| Formula | Symmetry | System | Functional | Remark | Result |
|---|---|---|---|---|---|
| CdHOBr | P6_3mc, No. 186 | +1.5% biaxial strain in the (0001) plane | HSE06 hybrid DFT | - | computed band gap Eg 2.9 eV |
| Ga4TeSeS2 | Cm | +1% biaxial strain in the (100) plane | rVV10 | - | strain-induced change in total energy 1.519 meV per atom; average in-plane stress (tensile positive) 0.917 GPa |
| Sr2PbSnO6 | P2_1/c, No. 14 | at 12 GPa | HSE12 | - | computed band gap Eg 3.4 eV |
| Bi2Te3-type In2Te3 | - | +1.2% uniaxial strain along [0001] | HSE06+D3(BJ) | - | softest optical mode frequency at q = 0 (negative if unstable) -36.48 cm⁻¹ |
| Zn2Al | C2/m, No. 12 | on the lattice of Au2Al | rVV10 | - | electronic DOS in a window of about ±0.2 eV centered on the Fermi energy 0.349 states/eV per atom |
| SrAgBi | I4_1md, No. 109 | - | MACE-MPA-0 (machine-learned potential) | without LO-TO splitting | highest-frequency Γ mode without LO–TO splitting 133 cm⁻¹ |
| Ac3O4Br | P4/mmm, No. 123 | - | DFT (PBEsol) | - | average volume per atom 21 Å³ per atom |
| Zr4Sc2C3 | C2/m, No. 12 | - | r2SCAN meta-GGA | - | electronic DOS in a window of about ±0.2 eV centered on the Fermi energy 0.598 states/eV per atom |